Computed values

With DFT (r2SCAN), we obtain for InRu$_{5}$U$_{2}$(041) in Pbam a work function Φ of 3.95 eV. With r2SCAN+rVV10, we obtain for Ni$_{5}$Co$_{2}$(201) in C2/c a work function Φ of 5.09 eV. Calculations on AgPd$_{4}$(01$\bar{1}$8) in R$\bar{3}$m with DFT (r2SCAN) yield a work function Φ of 4.86 eV. With r2SCAN+rVV10, we obtain for Ga$_{5}$Ti$_{2}$Zr(100) in P4/mbm a work function Φ of 4.66 eV. Calculations on FeB-type zirconium monogermanide(001) with DFT (r2SCAN) yield a work function Φ of 3.77 eV. With DFT (r2SCAN), we obtain for a (210)-oriented surface of scandium mercury nitride (Sc3HgN) in Pm-3m, #221 a work function Φ of 3.00 eV. With DFT-LDA, we obtain for NbScP(210) in Pnma a work function Φ of 4.03 eV. Calculations on Pd$_{5}$BaAs$_{2}$(110) in Immm with RPBE yield a work function Φ of 3.26 eV. Calculations on CuHf$_{2}$Ge$_{4}$(170) in Cmcm with DFT (r2SCAN) yield a work function Φ of 4.39 eV. Calculations on B2 AlY(111) with DFT (r2SCAN) yield a work function Φ of 3.63 eV. With DFT (PBEsol), we obtain for the (102) surface of ZrNiGe2 in P4/nmm (no spin) a work function Φ of 4.32 eV. Calculations on In$_{2}$CuCa(041) in Cmcm with DFT (PBEsol) yield a work function Φ of 3.63 eV. Calculations on NbTi$_{4}$C$_{4}$(001) in I4/m with DFT (r2SCAN) yield a work function Φ of 3.92 eV. With DFT (r2SCAN), we obtain for the (021) surface of Hf2ZrAs in Cmcm a work function Φ of 3.75 eV. With r2SCAN+rVV10, we obtain for MoTe(31$\bar{4}$0) in P6$_{3}$/m a work function Φ of 5.12 eV. With r2SCAN+rVV10, we obtain for Fe$_{2}$CaP$_{2}$(103) in I4/mmm (NM calculation) a work function Φ of 3.80 eV. Calculations on InRh$_{2}$Y$_{2}$(301) in P4/mbm with DFT (r2SCAN) yield a work function Φ of 3.50 eV. With DFT (r2SCAN), we obtain for the (20-1) surface of Mg8Tl in C2/m a work function Φ of 3.81 eV. Calculations on the (331) surface of LiRhAl2 in Fm-3m with DFT (r2SCAN) yield a work function Φ of 3.96 eV. Calculations on Ni$_{2}$TbSb$_{2}$(112) in P4/nmm (NM calculation) with DFT (r2SCAN) yield a work function Φ of 4.20 eV. With DFT (r2SCAN), we obtain for Al$_{5}$Cu$_{2}$Zr(114) in I4/mmm a work function Φ of 4.51 eV. With RPBE, we obtain for the (311) surface of Pd5B2 in C2/c a work function Φ of 4.65 eV. Calculations on the (332) surface of Zr2Si in I4/mcm with DFT (PBEsol) yield a work function Φ of 3.96 eV. Calculations on PtNiO$_{2}$(11$\bar{2}$0) in R$\bar{3}$m with DFT (r2SCAN) yield a work function Φ of 4.73 eV.